DFT results

Calculations on substitutional S on the As site (3-fold site) in a sheet of diarsenic tritelluride (with 8.33% sulfur) with GGA-PBE yield an out-of-plane distance between the outermost atoms of 6.271 angstrom, an average bond length at the dopant site (3 nearest neighbors) of 2.680 angstrom and a change in the in-plane area per atom of 1.199 %.
With GGA-PBEsol, we obtain for substitutional P on the S site (site 3 of 5) in a sheet of HfSn2S5Se (with 6.67% phosphorus) an out-of-plane distance between the outermost atoms of 3.262 angstrom, an average bond length at the dopant site (3 nearest neighbors) of 2.558 angstrom and a change in the in-plane area per atom of -0.295 %.
With GGA-PBE, we obtain for a neutral Nb vacancy in a sheet of NbS2 (36-atom cell) an out-of-plane distance between the outermost atoms of 3.322 angstrom, a mean radial displacement of the defect's first coordination shell (positive outward) of 0.192 angstrom and a maximum change in position of a host atom of 0.195 angstrom.
With GGA-PBEsol, we obtain for a neutral Se vacancy defect (next to 3 In) in a sheet of InGaSe2 (biaxial strain ε_∥ = +2%, cell size 36 atoms) an out-of-plane distance between the outermost atoms of 5.232 angstrom, a mean radial displacement of the defect's first coordination shell (positive outward) of -0.292 angstrom and a maximum change in position of a host atom of 0.348 angstrom.